First-principles data

compound  system  method  remark  result
OH-terminated α-cristobalite SiO₂(101) with 4.9 single Si-OH groups per nm²  band of the Hf-O stretch of O bonded to C and Hf (mixed with the O-C stretch of CH3 bonded to O; 2 modes per cell) at the reacting site before the step O-Hf(OMe)3* → O-HfH(OMe)2* + H2C=O (earlier: Hf(OMe)4 monomer binds at O-H and loses OMe as MeOH), cell covering 1.6 square nanometres  rev-vdW-DF2  -  average bond length for the stretching mode 1.963 Å
amorphous InGaZnO₄ slab bearing 6.9 OH per square nanometer of surface  band of the antisymmetric C-H stretch of CH3 bonded to Si (4 modes per cell) at the reacting site before the step O-H* + O-SiMe2(NMe2)* → (O)2SiMe2* + HNMe2 (earlier: SiMe2(NMe2)2 binds at O-H and loses NMe2 as HNMe2), cell covering 1.2 square nanometres  r2SCAN+rVV10  one small patch, and a learned potential made the glass  average bond length for the stretching mode 1.095 Å; longitudinal interatomic force constant (Cartesian IFC) of the bond 30.0 eV/Å²
hydroxylated monoclinic HfO₂(1̄11) slab carrying 2.3 bridging and 2.3 terminal OH groups per square nanometer  band of the symmetric Hf-O stretch of OH bonded to two Hf (mixed with the bend of OH bonded to two Hf; Hf-O stretch of OH bonded to two Hf; 2 modes per cell) at the reacting site after the step O-H* + HfCl4 → O-HfCl3* + HCl, cell covering 1.3 square nanometres  r2SCAN+rVV10  the product may have lower forms  average bond length for the stretching mode 2.116 Å; longitudinal interatomic force constant (Cartesian IFC) of the bond 6.4 eV/Å²
bare molybdenum (110) substrate  band of the Mo-O stretch of O bonded to C and three Mo (mixed with the skeletal bend at Mo bonded to 10 Mo and O; the lower in wavenumber of 2 such; one mode per cell) at the reacting site before the step OMe* → H2C=O* + H* (earlier: OMe is adsorbed alone), cell covering 1.1 square nanometres  r2SCAN+rVV10  -  average bond length for the stretching mode 2.209 Å; longitudinal interatomic force constant (Cartesian IFC) of the bond 4.3 eV/Å²; proportion of the band due to the named motion 48 %